[LDA] trigonal ordered Hf0.75Zr0.25SSe [P3m1], two-dimensional crystal, 2-layer-thick film (remark: doubtful): VBM depth below vacuum = 5.86 eV
[PBEsol] hexagonal titanium(III) nitride [P63/mmc], O at the N position (O_N), 1-in-18 replacement: density of electronic states g(E) within roughly 0.4 eV on either side of the Fermi level = 0.379 states/eV per atom
[r²SCAN] pyrite-type RuS2 [Pa-3], (001) surface, 5.6 Å film: surface energy = 1.25 J/m^2
[PBE] rhombohedral Ag2Au3Bi [R32]: ΔH_f = 0.02 eV per atom
[PET-MAD-S 1.6 (machine-learned potential)] Nb2AsP [Cm], neutral As vacancy (site 2 of 3), 36-atom cell, from the pure elements: defect formation enthalpy ΔH_f = 3.79 eV
[PBEsol] rhombohedral ordered InAl0.5Ga0.5O3 [R3]: CBM effective mass = 0.23 m₀
[r²SCAN] monoclinic ordered Hf0.2Ti0.8N [C2/m], P at the N position (P_N) (next to 2 Hf and 4 Ti), 1-in-15 replacement: density of electronic states g(E) within roughly 0.4 eV on either side of the Fermi level = 0.393 states/eV per atom
[PBE] PbAs2O6 [P-31m]: average volume per atom = 13.2 Å3/atom
[PBE+D3(BJ)] trigonal ordered SnS1.5Se0.5 [P3m1], As at the S position (As_S) (site 2 of 3), +1% biaxial strain in the (0001) plane, 1/12 doping (remark: doubtful): net spin magnetization integrated over the cell = 0.100 Bohr magnetons, maximum local spin moment = 0.015 Bohr magnetons
[PBEsol] TaNbSb2 [Imm2], (010) surface, 3.7 Å film: WF = 4.87 eV
[PBEsol] ordered Zr0.5Ti0.5Se2, two-dimensional crystal: WF = 5.34 eV
[PBEsol] PbTiO3 [P-1], Al substituting for Pb, 1 in 8 (remark: doubtful: it includes the strain energy of another functional's geometry): substitution energy E_sub = -1.72 eV